Computed values

- clean Co(0001), Cl atom (bonded to 3 Co of the surface) of reacted WOCl4 (split into Cl3OW (on Co) and Cl (on Co)), coverage 1.19 per nm²: PBEsol ΔSCF on r²SCAN+rVV10 geometries (remark: not checked against measurements; other products may be lower) BE(Cl 2p3/2) + Φ(adsorbate-free surface) − BE(Cl 2p3/2, Cl bonded to W in WOCl4 gas) -2.23 eV
- a-Ta2O5 with OH coverage of 4.7 nm⁻², Cl atom (in ClH2Si; bonded to Si; accepting an H bond from O) of reacted SiH2Cl2 (split into ClH2Si (on O) and Cl (on Ta)), coverage 0.79 per nm²: r²SCAN ΔSCF on r²SCAN+rVV10 geometries (remark: not checked against measurements; one small patch, and a learned potential made the glass; the surface is metastable, as it has a lower form; other products may be lower) Cl 2p3/2 binding energy shift relative to Cl bonded to Si in gas-phase SiH2Cl2 -1.74 eV, initial-state component of the Cl 2p3/2 binding energy shift with respect to Cl bound to Si in gaseous SiH2Cl2 -0.54 eV, final-state relaxation contribution to the Cl 2p3/2 chemical shift from chlorine bonded to silicon in the free SiH2Cl2 molecule -1.20 eV
- hydroxylated α-cristobalite SiO2(101) (single silanols, 4.9 OH/nm²), Cl atom (in Cl3HSW; bonded to W; accepting 2 H bonds from O; one of 3 alike) of the adsorbed product of the step O-WCl4* + H2S → O-WCl3(SH)* + HCl (earlier: WCl5 binds at O-H and loses Cl as HCl), coverage 0.61 per nm²: r²SCAN ΔSCF on r²SCAN+rVV10 geometries (remark: not checked against measurements; the product may have lower forms) Cl 2p3/2 binding energy shift relative to Cl bonded to H in gas-phase HCl -2.23 eV, initial-state component of the Cl 2p3/2 binding energy shift with respect to Cl bound to H in gaseous HCl 0.18 eV, final-state relaxation contribution to the Cl 2p3/2 chemical shift from chlorine bonded to hydrogen in the free HCl molecule -2.41 eV
- bare amorphous InGaZnO4, Cl atom (bonded to Ta; Cl-Ta 2.26 Å; one of 2 alike) of intact adsorbed TaCl5, coverage 0.86 per nm²: PBEsol ΔSCF on r²SCAN+rVV10 geometries (remark: not checked against measurements; one small patch, and a learned potential made the glass; partly dissociated, with a bond stretched by over 18%; a bond of the surface opens) Cl 2p3/2 binding energy shift with respect to the mean Cl bonded to Ta in the free TaCl5 molecule (5 atoms) -0.72 eV
- Si(111), with one OH on each top Si atom, Cl atom (in Cl3Zr; bonded to Zr; one of 3 alike) of reacted ZrCl4 (split into Cl3Zr (on O) and Cl (with no bond to the surface)), coverage 0.87 per nm²: HSE06 ΔSCF on r²SCAN+rVV10 geometries (remark: not checked against measurements; an idealized termination; other products may be lower) Cl 2p3/2 binding energy shift relative to Cl bonded to Zr in gas-phase ZrCl4 -2.87 eV
- p(2×2) asymmetric-dimer reconstruction of clean Ge(100), Cl atom (bonded to Mo, and to Ge of the surface; one of 4 alike) of intact adsorbed MoOCl4, coverage 0.78 per nm²: PBEsol ΔSCF on r²SCAN+rVV10 geometries (remark: not checked against measurements; at best metastable, as a reacted form is lower) Cl 2p3/2 binding energy shift relative to Cl bonded to Mo in gas-phase MoOCl4 -1.90 eV
- hydroxyl-covered monoclinic ZrO2(-111) with a bridging OH density of 4.5 × 10¹⁴ cm⁻², Cl atom (bonded to Cl, and to Zr of the surface; accepting an H bond from O) of intact adsorbed Cl2, coverage 0.75 per nm²: r²SCAN ΔSCF on r²SCAN+rVV10 geometries (remark: not checked against measurements; at best metastable, as a reacted form is lower; a bond of the surface opens; less sure, as electrons probably drifted into a level that the hole pulls down) Cl 2p3/2 core-level shift with respect to Cl bound to another Cl in gaseous Cl2 -4.53 eV, final-state relaxation contribution to the Cl 2p3/2 chemical shift referenced to Cl bonded to Cl in the free Cl2 molecule -2.60 eV
- β-Si3N4 (10-10) surface without adsorbates, Cl atom (in Cl2Zr; bonded to Zr, and to Si of the surface) of reacted ZrCl4 (split into Cl2Zr (on N and Si) and 2 × Cl (on Si)), coverage 0.76 per nm²: PBEsol ΔSCF on r²SCAN+rVV10 geometries (remark: not checked against measurements; other products may be lower) Cl 2p3/2 binding energy shift relative to Cl bonded to Zr in gas-phase ZrCl4 0.45 eV
- bare GaAs(110), Cl atom (bonded to Al, and to Ga of the surface) of intact adsorbed AlMe2Cl, coverage 0.74 per nm²: r²SCAN ΔSCF on r²SCAN+rVV10 geometries (remark: not checked against measurements) ΔBE Cl 2p3/2 vs. gaseous AlMe2Cl reference (Cl bonded to Al) -1.32 eV, initial-state part of the Cl 2p3/2 shift (relative to Cl bonded to Al in gaseous AlMe2Cl) 0.91 eV, final-state (screening) part of the Cl 2p3/2 shift (relative to Cl bonded to Al in gaseous AlMe2Cl) -2.23 eV
- bare α-Al2O3(0001), Cl atom (in Cl4Nb; bonded to Nb, and to Al of the surface; one of 2 alike) of reacted NbCl5 (split into Cl4Nb (on Al and O) and Cl (on Al)), coverage 0.73 per nm²: PBEsol ΔSCF on r²SCAN+rVV10 geometries (remark: not checked against measurements; other products may be lower) Cl 2p3/2 binding energy shift with respect to the mean Cl bonded to Nb in the free NbCl5 molecule (5 atoms) -1.34 eV
- clean Ir(111), Cl atom (bonded to In) of intact adsorbed InCl3, coverage 0.98 per nm²: PBEsol ΔSCF on r²SCAN+rVV10 geometries (remark: not checked against measurements; at best metastable, as a reacted form is lower; a charge-transfer final state, so the main line may lie higher) BE(Cl 2p3/2) + Φ(adsorbate-free surface) − BE(Cl 2p3/2, Cl bonded to In in InCl3 gas) -2.51 eV
- bare W(110), Cl atom (in Cl3W; bonded to W, and to 2 W of the surface) of the adsorbed product of the step WCl4* → WCl3* + Cl* (earlier: WCl5 dissociates at its bond to Cl), coverage 0.88 per nm²: RPBE ΔSCF on r²SCAN+rVV10 geometries (remark: not checked against measurements; the product may have lower forms) BE(Cl 2p3/2) + Φ(adsorbate-free surface) − BE(Cl 2p3/2, Cl bonded to H in HCl gas) -3.18 eV
- hydroxylated monoclinic HfO2(-111), with 2.3 terminal OH and 2.3 bridging OH per nm², Cl atom (in Cl2P; bonded to P, and to Hf of the surface) of reacted PCl3 (split into Cl2P (on Hf and O) and Cl (on Hf)), coverage 0.76 per nm²: PBEsol ΔSCF on r²SCAN+rVV10 geometries (remark: not checked against measurements; other products may be lower) Cl 2p3/2 binding energy shift relative to Cl bonded to P in gas-phase PCl3 -2.14 eV
- clean NiAl(110) surface, Cl atom (bonded to Ta, and to Al of the surface; one of 4 alike) of intact adsorbed TaCl5, coverage 1.08 per nm²: PBEsol ΔSCF on r²SCAN+rVV10 geometries (remark: not checked against measurements) ΔEB(Cl 2p3/2) + Φ(adsorbate-free surface), relative to the average over 5 Cl bonded to Ta in gaseous TaCl5 -2.20 eV
- clean Ta(110), Cl atom (bonded to 4 Ta of the surface) of reacted WCl5 (split into ClW (on Ta) and 4 × Cl (on Ta)), coverage 0.81 per nm²: RPBE ΔSCF on r²SCAN+rVV10 geometries (remark: not checked against measurements; other products may be lower) BE(Cl 2p3/2) + Φ(adsorbate-free surface) − BE(Cl 2p3/2, Cl bonded to H in HCl gas) -2.82 eV
- clean GaN(10-10) surface, Cl atom (bonded to Ga of the surface) of reacted AlCl3 (split into AlCl2 (on Ga and N) and Cl (on Ga)), coverage 1.01 per nm²: HSE06 ΔSCF on r²SCAN+rVV10 geometries (remark: not checked against measurements; other products may be lower) Cl 2p3/2 binding energy shift relative to Cl bonded to Al in gas-phase AlCl3 -3.45 eV
- adsorbate-free In2O3(111) in the bixbyite structure, Cl atom (bonded to Mo) of intact adsorbed MoO2Cl2, coverage 0.56 per nm²: PBEsol ΔSCF on r²SCAN+rVV10 geometries (remark: not checked against measurements; at best metastable, as a reacted form is lower; less sure, as electrons probably drifted into a level that the hole pulls down) Cl 2p3/2 binding energy shift relative to Cl bonded to Mo in gas-phase MoO2Cl2 -2.32 eV
- clean Cu(111), Cl atom (bonded to 3 Cu of the surface) of the adsorbed product of the step AlCl3 → AlCl2* + Cl*, coverage 1.14 per nm²: r²SCAN ΔSCF on r²SCAN+rVV10 geometries (remark: not checked against measurements; the product may have lower forms) BE(Cl 2p3/2) + Φ(adsorbate-free surface) − BE(Cl 2p3/2, Cl bonded to Al in AlCl3 gas) -3.28 eV, Cl 2p3/2 BE shift, initial-state part (adsorbate-free surface WF added, reference: Cl bonded to Al in gas-phase AlCl3) 0.14 eV, electronic relaxation part of the work-function-corrected chlorine 2p3/2 XPS shift vs. Cl attached to Al in AlCl3 vapour (Φ of the adsorbate-free surface added) -3.42 eV
- clean Al(111), Cl atom (in Cl3Si; bonded to Si; one of 3 alike) of the adsorbed product of the step SiCl4 → SiCl3* + Cl*, coverage 0.91 per nm²: r²SCAN ΔSCF on r²SCAN+rVV10 geometries (remark: not checked against measurements; the product may have lower forms) BE(Cl 2p3/2) + Φ(adsorbate-free surface) − BE(Cl 2p3/2, Cl bonded to Si in SiCl4 gas) -3.39 eV, Cl 2p3/2 BE shift, initial-state part (adsorbate-free surface WF added, reference: Cl bonded to Si in gas-phase SiCl4) -1.10 eV, electronic relaxation part of the work-function-corrected chlorine 2p3/2 XPS shift vs. Cl attached to Si in SiCl4 vapour (Φ of the adsorbate-free surface added) -2.29 eV